normal-density amorphous SiO2 generated by bond switching, reaction Si-O + NH3 → Si-NH2 + H-O of one molecule with one Si-O bond, at one 1.64 Å bond picked for a low product, with the attacked Si bonded to 4 O, and the leaving O to 2 Si at an angle of 143° to the bond, with the molecule beside it, before it reacts by r2SCAN+rVV10 (remark: the glass is a bond-switching model) -> q_Bader(attacked Si) 3.26 e, QTAIM charge of the leaving O atom -1.63 e, Bader charge on the N atom of the molecule -1.20 e, net Bader charge on the transferring H 0.41 e
Si27C18O45H54 model of porous organosilicate glass (SiCOH) with two methyls for every three silicon atoms, reaction Si-CH3 + H2O → Si-OH + CH4 of one molecule with one Si-CH3 bond, single typical site prior to adsorption: bond length 1.84 Å, Si to be attacked with 3 O and 1 C neighbors, departing C with 3 H and 1 Si neighbors at 110°, 111° and 111° to the bond by r2SCAN+rVV10 (remark: the glass is a bond-switching model) -> q_Bader(attacked Si) 3.16 e, QTAIM charge of the leaving C atom -0.74 e